* amorphous indium-gallium oxide (1:2 In:Ga), In atom (neighbours O at 2.02, 2.16, 2.18, 2.20, 2.26 and 2.51 Å; nearest metal Ga at 3.11 Å), quenched, defect-free, sample ID 5: HSE06 ΔSCF on r²SCAN geometries (remark: not checked against measurements; a learned potential made the glass) In 3d XPS binding energy shift vs. the mean over In atoms in the defect-free film 0.04 eV
* wurtzite AlN (space group P63mc), Li on Al's site next to O on N's site, charge +1, spin 1, about Cs symmetry, nucleus: N with 3 Al at 1.89 to 1.92 Å and 1 Li at 2.17 Å, with the most spin, mean of 2 alike: DD-PBE0 on HSE06 geometries isotropic ¹⁴N hfcc 9.41 MHz, dipolar hyperfine coupling T of ¹⁴N (A∥ = A_iso + 2T) 17.2 MHz, CQ(¹⁴N) 5.59 MHz, ∫(ρ↑ − ρ↓) dV over the atom's Voronoi cell 0.737 electrons
* adsorbate-free α-quartz SiO2(0001) closed by ≡Si-O-Si≡ bridges, band of the antisymmetric C-H stretch of CH3 bonded to Si (6 modes per cell) at the reacting site after the step SiMe3(NMe2) → SiMe3* + NMe2*, 1.4 nm² supercell: rev-vdW-DF2 (remark: the product may have lower forms) mean internuclear distance r of the bonds taking part in the stretch 1.102 Å
* H adatom on Cl-precovered, Si-terminated Mo3Si(110) (4.4 Cl/nm²), 1.35 nm² surface supercell: rev-vdW-DF2 (remark: this method missed its lab check on clean surfaces) formation energy relative to H2(g) -0.21 eV, adsorption energy difference from the bare surface (positive if weaker) -0.12 eV
* Ir(111) with one fcc-bound O atom per four top-layer Ir atoms (2×2 periodicity), Ti atom (in I3Ti; bonded to 3 I, and to O and 2 Ir of the surface) of reacted TiI4 (split into I3Ti (on Ir and O) and I (on Ir)), adsorption density 0.98 nm⁻²: PBEsol ΔSCF on r²SCAN+rVV10 geometries (remark: its lab check passed, but had no case like this; its calibration, in a metal, may not carry over; other products may be lower; less sure for a transition metal in a compound) Ti 2p3/2 binding energy (referenced to the Fermi level, calibrated to one measured line) 454.97 eV
* N on O's site with added H near the interface of amorphous Al2O3 on amorphous InGaZnO4, 6.6 Å into the amorphous InGaZnO4 from interface 2: r²SCAN (remark: one site in one model; a metastable level in HSE06; the glass itself may hold the carrier; the passivant doesn't stay bonded at the defect; includes a wider rearrangement of the stack; the same calculation in HSE06 missed its lab check) trap energy ET − EV for the +1/0 transition, with respect to the a-InGaZnO4 valence band 0.18 eV
* monoclinic HfO2 (space group P21/c, monoclinic), Ba_Hf center, charge -1, spin 1/2, about C1 symmetry, nucleus: Ba with 8 O at 2.38 to 3.27 Å, part of the defect, 4.43 Å from the atom with the most spin: r²SCAN on HSE06 geometries (remark: this charge is never the stable one) CQ(¹³⁷Ba) -120 MHz, ∫(ρ↑ − ρ↓) dV over the atom's Voronoi cell 0.024 electrons
* Al-substituted cubic ZnS (F-43m) ([Al] = 1.6×10²¹ cm⁻³, 6.25% of Zn sites), neutral dopants arranged periodically, fixed undoped r2SCAN cell, without spin-orbit interaction: TASK on r²SCAN geometries (remark: not checked against measurements) theoretical bandgap of the undoped material 3.814 eV
* H/4H-SiC(0001) at a coverage of one H on every surface Si site, etch step (*C)3Si• + BCl3(g) → (*C)3SiCl + BCl2(g) (the dangling bond taking Cl from BCl3), 0.98 nm² supercell: transition-state theory on HSE06-D3(BJ)//r²SCAN+rVV10 (remark: this method missed its lab check on barriers; on the hexagonally stacked one of this polytype's two terraces; semilocal DFT tends to lower or remove radicals' barriers) base-10 logarithm of the reaction rate in s⁻¹ per unoccupied site, starting from the gaseous reactant at 1 Torr and 25 °C -1.8, base-10 logarithm of the reaction rate in s⁻¹ per unoccupied site, starting from the gaseous reactant at 1 Torr and 250 °C -0.1, base-10 logarithm of the reaction rate in s⁻¹ per unoccupied site, starting from the gaseous reactant at 1 Torr and 600 °C 0.9, log10 of the forward rate constant (s⁻¹) at 25 °C, starting from the adsorbed reactant 2.8, log10 of the forward rate constant (s⁻¹) at 250 °C, starting from the adsorbed reactant 6.9, log10 of the forward rate constant (s⁻¹) at 600 °C, starting from the adsorbed reactant 9.1
* clean β-Si3N4(0001) surface, N atom (in C10H29N5Ta; bonded to 2 C and Ta; N-C 1.45 to 1.46 Å, N-Ta 2.06 Å; one of 2 alike) of reacted Ta(NMe2)5 (split into C8H23N4Ta (on N and Si), H (on N) and C2H6N (on Si)), adsorption density 0.67 nm⁻²: r²SCAN+rVV10 (remark: the surface is metastable, as it has a lower form; other products may be lower) vertical position with respect to the top non-H surface atom prior to adsorption 3.6 Å
* added rhodium atom in amorphous SiO2 of normal density made by bond switching, q = +1, mean over supercells: DD-PBE0 on r²SCAN geometries (remark: not checked against measurements; the glass is a bond-switching model) migration barrier over 10 Å from the lowest-energy site 0.63 eV
* m-ZrO2, N_O-N_O associate, charge +3, spin 1/2, on the O site with 3 Zr at a mean 2.09 Å and the O site with 3 Zr at a mean 2.09 Å, about C1 symmetry, nucleus: N with 1 N at 1.18 Å and 3 Zr at 2.36 to 2.86 Å, part of the defect and with the most spin, mean of 2 alike: HSE06 isotropic ¹⁴N hfcc 6.08 MHz, dipolar hyperfine coupling T of ¹⁴N (A∥ = A_iso + 2T) 21.3 MHz, CQ(¹⁴N) 4.18 MHz, asymmetry parameter η 0.13, ∫(ρ↑ − ρ↓) dV over the atom's Voronoi cell 0.390 electrons, s contribution to the site's PAW-sphere spin magnetisation 0.006 electrons
* amorphous In-Zn oxide (In:Zn = 5:1), In atom (bonded to 5 O at 2.00 to 2.47 Å), defect-free, quenched sample 5: HSE06 on r²SCAN geometries (remark: such values missed their lab check, which had only other elements; a learned potential made the glass) quadrupole coupling constant C_Q of ¹¹⁵In 271 MHz
* H-free a-SiO_xC_y with 9 at.% C (cell composition Si42C10O64), reaction Si-O + HBr → Si-Br + H-O of one molecule with one Si-O bond, one bond selected for low E_product, r = 1.67 Å, θ(Si–O–Si) = 133°, nearest neighbors of attacked Si: 4 O, of leaving O: 2 Si: r²SCAN+rVV10 (remark: this method missed its lab check on reaction energies; the glass is a bond-switching model) energy change on reaction, starting from the free gas and the gas-free glass (negative when favoured) -1.04 eV
* hexagonal La2O3 (space group P-3m1, trigonal), Zr_La-N_O associate, global-minimum configuration found for each charge state: HSE06 (remark: its two charges lie on unlike sites or axes; not checked against measurements) (3+/0) transition level above the valence band 2.05 eV
* HfO2:Lu (Pca2₁, 6.25% cation-site substitution, 1.56% of O sites vacant for charge balance), (001) film, εxx = εyy = -2%, single SQS cell (Hf30Lu2O63): r²SCAN+rVV10 average Bader charge per Lu atom 2.20 e, average Bader charge per Hf atom 2.72 e, average Bader charge per O atom -1.37 e